indium zinc oxide (amorphous, 2 In per 1 Zn), O atom (bonded to 3 In and 1 Zn; 3.62 Å from the defect) at interstitial H (charge -1; as a hydroxyl; nearest metals In at 2.2 Å, In at 2.5 Å, Zn at 2.5 Å, In at 2.9 Å and Zn at 3.2 Å); r2SCAN (remark: not checked against measurements; a learned potential made the glass; it may ionize in a larger cell; metals trap two of the electrons, and in HSE06 such forms are almost never as stable as charge +1; without the cell's charged background, about 0.2 eV higher per unit of positive charge; with the core hole its sign may differ); O 1s binding energy shift without final-state effects, relative to the O average in the defect-free film -0.59 eV; defect-induced initial-state shift in the O 1s binding energy of the same atom -0.24 eV
amorphous Ga-Zn oxide (Ga:Zn = 1:5), O atom (bonded to 1 Ga and 2 Zn; 3.50 Å from the defect) at an O vacancy (charge +2; the missing O was bonded to 1 Ga and 3 Zn; nearest metals Ga at 2.0 Å, Zn at 2.1 Å, Zn at 2.6 Å, Zn at 2.7 Å and Ga at 3.2 Å); r2SCAN (remark: not checked against measurements; a learned potential made the glass; without the cell's charged background, about 0.2 eV higher per unit of positive charge; with the core hole its sign may differ); O 1s binding energy shift without final-state effects, relative to the O average in the defect-free film -0.35 eV; defect-induced initial-state shift in the O 1s binding energy of the same atom -0.27 eV
amorphous In-Ga-Zn-O (In:Ga:Zn = 2:3:1), O atom (bonded to 1 In and 2 Ga; 2.79 Å from the defect) at an O vacancy with one H 2.1 Å away (charge -1; as H on metal; the missing O was bonded to 1 In and 2 Ga; the metals nearest to the vacant site are Ga at 1.6 Å, Ga at 1.6 Å, In at 2.3 Å, Ga at 3.5 Å and Ga at 3.8 Å); r2SCAN (remark: not checked against measurements; a learned potential made the glass; metals trap two of the electrons, and in HSE06 such forms are almost never as stable as charge +1; without the cell's charged background, about 0.2 eV higher per unit of positive charge; with the core hole its sign may differ); O 1s binding energy shift without final-state effects, relative to the O average in the defect-free film -0.39 eV; defect-induced initial-state shift in the O 1s binding energy of the same atom -0.17 eV
gallium zinc oxide (amorphous, 2 Ga per 1 Zn), O atom (bonded to 3 Ga; 3.78 Å from the defect) at interstitial H (charge +1; as a hydroxyl; nearest metals Ga at 2.4 Å, Zn at 2.5 Å, Ga at 2.6 Å, Ga at 3.0 Å and Ga at 3.1 Å); r2SCAN (remark: not checked against measurements; a learned potential made the glass; without the cell's charged background, about 0.2 eV higher per unit of positive charge; with the core hole its sign may differ); O 1s binding energy shift without final-state effects, relative to the O average in the defect-free film -0.15 eV; defect-induced initial-state shift in the O 1s binding energy of the same atom 0.19 eV
amorphous Ga-Zn oxide (Ga:Zn = 1:2), O atom (bonded to 1 Ga and 3 Zn; 3.96 Å from the defect) at interstitial H (charge +1; as a hydroxyl; nearest metals Ga at 2.4 Å, Zn at 2.4 Å, Zn at 2.5 Å, Zn at 2.9 Å and Zn at 3.0 Å); r2SCAN (remark: not checked against measurements; a learned potential made the glass; includes a lasting rearrangement of the glass; without the cell's charged background, about 0.2 eV higher per unit of positive charge; with the core hole its sign may differ); O 1s binding energy shift without final-state effects, relative to the O average in the defect-free film 0.36 eV; defect-induced initial-state shift in the O 1s binding energy of the same atom 0.01 eV
amorphous InGaZnO4 of low density (4.75 g/cm³), O atom (bonded to 2 In and 2 Zn; 2.85 Å from the defect) at an O vacancy holding two H (charge 0; as two H on metals; the missing O was bonded to 2 In, 1 Ga and 1 Zn; nearest metals In at 2.0 Å, Ga at 2.3 Å, Zn at 2.6 Å, In at 2.6 Å and Zn at 3.5 Å); r2SCAN (remark: not checked against measurements; a learned potential made the glass; includes a lasting rearrangement of the glass; with the core hole its sign may differ); O 1s binding energy shift without final-state effects, relative to the O average in the defect-free film 0.43 eV; defect-induced initial-state shift in the O 1s binding energy of the same atom 0.30 eV
amorphous In-Zn oxide (In:Zn = 1:2), O atom (neighbours Zn at 1.87 Å (which has 4 O), Zn at 2.05 Å (4 O), In at 2.12 Å (6 O), In at 2.13 Å (6 O); 3.88 Å from the defect) at an O vacancy holding one H (charge +1; as H on metal; the missing O was bonded to 5 Zn; nearest metals Zn at 1.9 Å, Zn at 2.0 Å, Zn at 2.1 Å, Zn at 2.4 Å and Zn at 2.5 Å); r2SCAN (remark: not checked against measurements; a learned potential made the glass; without the cell's charged background, about 0.2 eV higher per unit of positive charge; with the core hole its sign may differ); O 1s binding energy shift without final-state effects, relative to the O average in the defect-free film -0.11 eV; defect-induced initial-state shift in the O 1s binding energy of the same atom -0.35 eV
amorphous In-Ga-Zn-O (In:Ga:Zn = 1:3:6), O atom (bonded to 2 Ga and 1 Zn; 2.79 Å from the defect) at an O vacancy holding one H (charge -1; as H on metal; the missing O was bonded to 1 Ga and 3 Zn; nearest metals Zn at 1.9 Å, Zn at 2.0 Å, Ga at 2.1 Å, Zn at 2.7 Å and Ga at 2.8 Å); r2SCAN (remark: not checked against measurements; a learned potential made the glass; metals trap two of the electrons, and in HSE06 such forms are almost never as stable as charge +1; without the cell's charged background, about 0.2 eV higher per unit of positive charge; with the core hole its sign may differ); O 1s binding energy shift without final-state effects, relative to the O average in the defect-free film 0.19 eV; defect-induced initial-state shift in the O 1s binding energy of the same atom -0.04 eV
amorphous In-Ga-Zn-O (In:Ga:Zn = 1:4:1), O atom (bonded to 1 Ga and 2 Zn; 3.02 Å from the defect) at an O vacancy (charge +2; the missing O was bonded to 1 In, 1 Ga and 1 Zn; nearest metals Ga at 2.4 Å, Zn at 2.6 Å, In at 2.6 Å, Ga at 2.8 Å and Ga at 2.9 Å); r2SCAN (remark: not checked against measurements; a learned potential made the glass; without the cell's charged background, about 0.2 eV higher per unit of positive charge; with the core hole its sign may differ); O 1s binding energy shift without final-state effects, relative to the O average in the defect-free film -0.24 eV; defect-induced initial-state shift in the O 1s binding energy of the same atom 0.20 eV
indium gallium oxide (amorphous, 2 In per 1 Ga), O atom (bonded to 3 In and 1 Ga; 3.91 Å from the defect) at an O vacancy (charge 0; the missing O was bonded to 2 In and 1 Ga; nearest metals Ga at 1.7 Å, In at 1.9 Å, In at 2.4 Å, In at 3.0 Å and Ga at 3.1 Å); r2SCAN (remark: not checked against measurements; a learned potential made the glass; with the core hole its sign may differ); O 1s binding energy shift without final-state effects, relative to the O average in the defect-free film 0.07 eV; defect-induced initial-state shift in the O 1s binding energy of the same atom 0.10 eV
indium gallium oxide (amorphous, 1 In per 1 Ga), O atom (bonded to 1 In and 1 Ga; to 1 In and 2 Ga without the defect; 2.92 Å from the defect) at interstitial H (charge -1; as H on metal; nearest metals Ga at 1.5 Å, Ga at 2.6 Å, Ga at 2.9 Å, In at 2.9 Å and Ga at 3.0 Å); r2SCAN (remark: not checked against measurements; a learned potential made the glass; usually not the lowest form at this charge; includes a lasting rearrangement of the glass; without the cell's charged background, about 0.2 eV higher per unit of positive charge; with the core hole its sign may differ); O 1s binding energy shift without final-state effects, relative to the O average in the defect-free film -0.95 eV; defect-induced initial-state shift in the O 1s binding energy of the same atom -0.72 eV
indium gallium oxide (amorphous, 3 In per 1 Ga), O atom (neighbours Ga at 2.02 Å (which has 5 O), In at 2.19 Å (5 O), In at 2.30 Å (6 O), In at 2.37 Å (6 O)), non-defective cell, melt-quench realization 6; r2SCAN (remark: not checked against measurements; a learned potential made the glass); O 1s binding energy shift without final-state effects, relative to the O average in the defect-free film 0.39 eV
amorphous Ga-Zn oxide (Ga:Zn = 1:1), O atom (bonded to 3 Ga; 3.90 Å from the defect) at interstitial H (charge -1; as a hydroxyl; nearest metals Zn at 2.4 Å, Ga at 2.4 Å, Zn at 2.4 Å, Zn at 2.6 Å and Ga at 3.2 Å); r2SCAN (remark: not checked against measurements; a learned potential made the glass; metals trap two of the electrons; includes a lasting rearrangement of the glass; without the cell's charged background, about 0.2 eV higher per unit of positive charge; with the core hole its sign may differ); O 1s binding energy shift without final-state effects, relative to the O average in the defect-free film 0.29 eV; defect-induced initial-state shift in the O 1s binding energy of the same atom 0.08 eV
amorphous In-Ga-Zn oxide (In:Ga:Zn = 3:1:2), O atom (bonded to 2 In, 1 Ga and 1 Zn; 2.53 Å from the defect) at an O vacancy holding one H (charge +1; as H on metal; the missing O was bonded to 3 In and 1 Ga; nearest metals Ga at 1.9 Å, In at 2.2 Å, In at 2.3 Å, In at 2.7 Å and Zn at 3.0 Å); r2SCAN (remark: not checked against measurements; a learned potential made the glass; without the cell's charged background, about 0.2 eV higher per unit of positive charge; with the core hole its sign may differ); O 1s binding energy shift without final-state effects, relative to the O average in the defect-free film -0.25 eV; defect-induced initial-state shift in the O 1s binding energy of the same atom 0.20 eV
gallium zinc oxide (amorphous, 5 Ga per 1 Zn), O atom (bonded to 3 Ga; to 3 Ga and 1 Zn without the defect; 3.82 Å from the defect) at interstitial H (charge +1; as a hydroxyl; nearest metals Ga at 2.3 Å, Zn at 2.4 Å, Zn at 2.8 Å, Ga at 3.0 Å and Ga at 3.3 Å); r2SCAN (remark: not checked against measurements; a learned potential made the glass; without the cell's charged background, about 0.2 eV higher per unit of positive charge; with the core hole its sign may differ); O 1s binding energy shift without final-state effects, relative to the O average in the defect-free film 0.08 eV; defect-induced initial-state shift in the O 1s binding energy of the same atom 0.02 eV
amorphous In-Ga-Zn oxide (In:Ga:Zn = 3:2:1), O atom (bonded to 1 In and 3 Ga; to 3 Ga without the defect; 3.57 Å from the defect) at an O vacancy (charge 0; the missing O was bonded to 1 In, 1 Ga and 1 Zn; nearest metals Zn at 2.1 Å, In at 2.3 Å, Ga at 2.5 Å, Ga at 2.6 Å and Zn at 3.2 Å); r2SCAN (remark: not checked against measurements; a learned potential made the glass; with the core hole its sign may differ); O 1s binding energy shift without final-state effects, relative to the O average in the defect-free film 0.39 eV; defect-induced initial-state shift in the O 1s binding energy of the same atom 0.12 eV
amorphous In-Zn oxide (In:Zn = 1:3), O atom (bonded to 1 In and 3 Zn; 3.31 Å from the defect) at an O vacancy (charge +2; the missing O was bonded to 4 Zn; nearest metals Zn at 2.2 Å, Zn at 2.4 Å, Zn at 2.5 Å, Zn at 2.8 Å and Zn at 3.5 Å); r2SCAN (remark: not checked against measurements; a learned potential made the glass; without the cell's charged background, about 0.2 eV higher per unit of positive charge; with the core hole its sign may differ); O 1s binding energy shift without final-state effects, relative to the O average in the defect-free film 0.23 eV; defect-induced initial-state shift in the O 1s binding energy of the same atom 0.25 eV
indium gallium oxide (amorphous, 1 In per 2 Ga), O atom (bonded to 2 In and 1 Ga; 2.65 Å from the defect) at an O vacancy holding one H (charge -1; as H on metal; the missing O was bonded to 1 In and 3 Ga; nearest metals Ga at 1.4 Å, Ga at 2.0 Å, Ga at 2.3 Å, In at 3.1 Å and Ga at 3.3 Å); r2SCAN (remark: not checked against measurements; a learned potential made the glass; metals trap two of the electrons, and in HSE06 such forms are almost never as stable as charge +1; without the cell's charged background, about 0.2 eV higher per unit of positive charge; with the core hole its sign may differ); O 1s binding energy shift without final-state effects, relative to the O average in the defect-free film -0.23 eV; defect-induced initial-state shift in the O 1s binding energy of the same atom 0.19 eV
indium gallium oxide (amorphous, 1 In per 5 Ga), O atom (bonded to 1 In and 2 Ga; to 3 Ga without the defect; 2.91 Å from the defect) at an O vacancy holding one H (charge -1; as H on metal; the missing O was bonded to 1 In and 2 Ga; nearest metals In at 1.9 Å, Ga at 2.0 Å, Ga at 2.8 Å, Ga at 3.5 Å and Ga at 3.6 Å); r2SCAN (remark: not checked against measurements; a learned potential made the glass; it may ionize in a larger cell; metals trap two of the electrons, and in HSE06 such forms are almost never as stable as charge +1; without the cell's charged background, about 0.2 eV higher per unit of positive charge; with the core hole its sign may differ); O 1s binding energy shift without final-state effects, relative to the O average in the defect-free film -0.17 eV; defect-induced initial-state shift in the O 1s binding energy of the same atom -0.38 eV
amorphous In-Ga-Zn oxide (In:Ga:Zn = 1:3:2), O atom (bonded to 3 Ga; 2.75 Å from the defect) at interstitial H (charge -1; as H on metal; nearest metals In at 1.9 Å, Ga at 1.9 Å, Zn at 2.0 Å, Ga at 3.1 Å and Ga at 3.3 Å); r2SCAN (remark: not checked against measurements; a learned potential made the glass; usually not the lowest form at this charge; without the cell's charged background, about 0.2 eV higher per unit of positive charge; with the core hole its sign may differ); O 1s binding energy shift without final-state effects, relative to the O average in the defect-free film 0.26 eV; defect-induced initial-state shift in the O 1s binding energy of the same atom -0.48 eV
am-In2O3, O atom (bonded to 4 In; 2.92 Å from the defect) at an O vacancy (charge +2; the missing O was bonded to 4 In; nearest metals In at 2.5 Å, In at 2.5 Å, In at 2.5 Å, In at 2.7 Å and In at 3.5 Å); r2SCAN (remark: not checked against measurements; a learned potential made the glass; without the cell's charged background, about 0.2 eV higher per unit of positive charge; with the core hole its sign may differ); O 1s binding energy shift without final-state effects, relative to the O average in the defect-free film 0.53 eV; defect-induced initial-state shift in the O 1s binding energy of the same atom 0.27 eV
indium zinc oxide (amorphous, 5 In per 1 Zn), O atom (bonded to 3 In; 3.72 Å from the defect) at interstitial H (charge +1; as a hydroxyl; nearest metals In at 2.4 Å, In at 2.6 Å, Zn at 2.8 Å, In at 2.8 Å and In at 2.8 Å); r2SCAN (remark: not checked against measurements; a learned potential made the glass; without the cell's charged background, about 0.2 eV higher per unit of positive charge; with the core hole its sign may differ); O 1s binding energy shift without final-state effects, relative to the O average in the defect-free film -0.01 eV; defect-induced initial-state shift in the O 1s binding energy of the same atom 0.30 eV
amorphous In-Ga-Zn-O (In:Ga:Zn = 5:1:6), O atom (bonded to 2 In and 2 Zn; 3.17 Å from the defect) at an O vacancy holding one H (charge +1; as H on metal; the missing O was bonded to 2 In and 2 Zn; nearest metals Zn at 1.7 Å, In at 2.0 Å, In at 2.6 Å, Zn at 2.8 Å and Zn at 3.0 Å); r2SCAN (remark: not checked against measurements; a learned potential made the glass; without the cell's charged background, about 0.2 eV higher per unit of positive charge; with the core hole its sign may differ); O 1s binding energy shift without final-state effects, relative to the O average in the defect-free film 0.28 eV; defect-induced initial-state shift in the O 1s binding energy of the same atom 0.26 eV
indium zinc oxide (amorphous, 1 In per 1 Zn), O atom (bonded to 3 In and 1 Zn; 3.49 Å from the defect) at interstitial H (charge -1; as a hydroxyl; nearest metals In at 2.5 Å, In at 2.5 Å, In at 2.7 Å, Zn at 2.8 Å and In at 2.9 Å); r2SCAN (remark: not checked against measurements; a learned potential made the glass; it may ionize in a larger cell; metals trap two of the electrons, and in HSE06 such forms are almost never as stable as charge +1; without the cell's charged background, about 0.2 eV higher per unit of positive charge; with the core hole its sign may differ); O 1s binding energy shift without final-state effects, relative to the O average in the defect-free film -0.07 eV; defect-induced initial-state shift in the O 1s binding energy of the same atom -0.15 eV